Simulation summary

Formula	Space group	System	Functional	Volume [Å³ per atom]
AlHf4C3	P63/mmc	ε_biax = -1% in the (11-20) plane	r2SCAN	14.3
Mo3WSe8	P-6m2	-	rev-vdW-DF2	20.7